Simulation summary

We ran r2SCAN+rVV10 with HSE06 band edges on the BaO(100)/Al5C3N(0001) heterojunction and found that its valence-band edge of BaO above that of Al5C3N is -1.47 eV and its conduction-band edge of BaO above that of Al5C3N is -0.540 eV.
We ran r2SCAN+rVV10 with HSE06 band edges on the PrScO3(101)/AgCuS(010) heterojunction (remark: 4f levels left out) and found that its valence-band edge of PrScO3 above that of AgCuS is -2.37 eV and its conduction-band edge of PrScO3 above that of AgCuS is 2.56 eV.
When the K3Sb(0001)/CuInSe2(103) heterojunction is calculated with r2SCAN+rVV10 with HSE06 band edges, the valence-band edge of K3Sb above that of CuInSe2 is 0.224 eV and the conduction-band edge of K3Sb above that of CuInSe2 is 0.351 eV.
When the Th3N4(0001)/Ta3N5(001) heterojunction is calculated with r2SCAN+rVV10 with HSE06 band edges, the valence-band edge of Th3N4 above that of Ta3N5 is 0.939 eV and the conduction-band edge of Th3N4 above that of Ta3N5 is 0.939 eV.
We ran r2SCAN+rVV10 with HSE06 band edges on the AgAuF4(100)/SrN2O6(100) heterojunction, fit 2 and found that its valence-band edge of AgAuF4 above that of SrN2O6 is 1.24 eV and its conduction-band edge of AgAuF4 above that of SrN2O6 is -2.24 eV.
We ran r2SCAN+rVV10 with HSE06 band edges on P-4m2 HgCdTe2(001) [zincblende (100)] on I4/mmm CaO2(001) and found that its valence-band edge of HgCdTe2 above that of CaO2 is 1.77 eV and its conduction-band edge of HgCdTe2 above that of CaO2 is -2.91 eV.
We ran r2SCAN+rVV10 with HSE06 band edges on the Al5C3N(0001)/SnO2(101) heterojunction and found that its valence-band edge of Al5C3N above that of SnO2 is 2.67 eV and its conduction-band edge of Al5C3N above that of SnO2 is 2.12 eV.
When the ZnSe(110)/Bi2O2Se(103) heterojunction is calculated with r2SCAN+rVV10 with HSE06 band edges, the valence-band edge of ZnSe above that of Bi2O2Se is -0.00432 eV and the conduction-band edge of ZnSe above that of Bi2O2Se is 1.39 eV.
We ran r2SCAN+rVV10 with HSE06 band edges on the Ag2BaSnS4(010)/BaAgP(0001) heterojunction and found that its valence-band edge of Ag2BaSnS4 above that of BaAgP is -1.24 eV and its conduction-band edge of Ag2BaSnS4 above that of BaAgP is -0.650 eV.
We ran r2SCAN+rVV10 with HSE06 band edges on the cubic GaN(100)/Rb2CaH4(001) heterojunction and found that its valence-band edge of GaN above that of Rb2CaH4 is 2.49 eV and its conduction-band edge of GaN above that of Rb2CaH4 is 1.07 eV.
We ran r2SCAN+rVV10 with HSE06 band edges on P4/nmm ThOTe(001) on F-43m YNiSb(100) and found that its valence-band edge of ThOTe above that of YNiSb is -0.558 eV and its conduction-band edge of ThOTe above that of YNiSb is -0.417 eV.
When Fm-3m Xe(110) on Fm-3m CaSe(100), fit 2 is calculated with r2SCAN+rVV10 with HSE06 band edges, the valence-band edge of Xe above that of CaSe is -3.17 eV and the conduction-band edge of Xe above that of CaSe is 0.956 eV.
When the SrCN2(01-12)/Mg2Ge(111) heterojunction is calculated with r2SCAN+rVV10 with HSE06 band edges, the valence-band edge of SrCN2 above that of Mg2Ge is -3.12 eV and the conduction-band edge of SrCN2 above that of Mg2Ge is 0.866 eV.
We ran r2SCAN+rVV10 with HSE06 band edges on the RbH(100)/BaZnOS(010) heterojunction and found that its valence-band edge of RbH above that of BaZnOS is 0.539 eV and its conduction-band edge of RbH above that of BaZnOS is 1.06 eV.
When the MgCN2(01-12)/HgCdO2(100) heterojunction is calculated with r2SCAN+rVV10 with HSE06 band edges, the valence-band edge of MgCN2 above that of HgCdO2 is 0.438 eV and the conduction-band edge of MgCN2 above that of HgCdO2 is 3.61 eV.
We ran r2SCAN+rVV10 with HSE06 band edges on the Si(110)/SnO2(110) heterojunction and found that its valence-band edge of Si above that of SnO2 is 2.80 eV and its conduction-band edge of Si above that of SnO2 is 1.06 eV.
We ran r2SCAN+rVV10 with HSE06 band edges on the Si3Ge(112) [diamond structure (110)]/GaP(110) heterojunction and found that its valence-band edge of Si3Ge above that of GaP is 0.671 eV and its conduction-band edge of Si3Ge above that of GaP is -0.717 eV.
When the ScPO4(110)/KN3(101) heterojunction is calculated with r2SCAN+rVV10 with HSE06 band edges, the valence-band edge of ScPO4 above that of KN3 is -1.56 eV and the conduction-band edge of ScPO4 above that of KN3 is -0.367 eV.
We ran r2SCAN+rVV10 with HSE06 band edges on the ZnTe(110)/Y2Si2O7(110) heterojunction and found that its valence-band edge of ZnTe above that of Y2Si2O7 is 3.10 eV and its conduction-band edge of ZnTe above that of Y2Si2O7 is -1.49 eV.
We ran r2SCAN+rVV10 with HSE06 band edges on the PrOI(001)/SiGe(110) heterojunction (remark: 4f levels left out) and found that its valence-band edge of PrOI above that of SiGe is -1.78 eV and its conduction-band edge of PrOI above that of SiGe is 1.54 eV.
When the La2TiO5(001)/HoNiSb(110) heterojunction is calculated with r2SCAN+rVV10 with HSE06 band edges (remark: 4f levels left out), the valence-band edge of La2TiO5 above that of HoNiSb is -3.65 eV and the conduction-band edge of La2TiO5 above that of HoNiSb is 1.03 eV.
When the NaYS2(0001)/Ba2ZnAs2(010) heterojunction is calculated with r2SCAN+rVV10 with HSE06 band edges, the valence-band edge of NaYS2 above that of Ba2ZnAs2 is -2.05 eV and the conduction-band edge of NaYS2 above that of Ba2ZnAs2 is 0.0128 eV.
When Pnnm RuSb2(010) on F-43m InP(110) is calculated with r2SCAN+rVV10 with HSE06 band edges, the valence-band edge of RuSb2 above that of InP is 0.205 eV and the conduction-band edge of RuSb2 above that of InP is -0.655 eV.
When I4/mmm Sr2TiO4(001) on P4/nmm LaSF(001) is calculated with r2SCAN+rVV10 with HSE06 band edges, the valence-band edge of Sr2TiO4 above that of LaSF is -0.661 eV and the conduction-band edge of Sr2TiO4 above that of LaSF is 0.520 eV.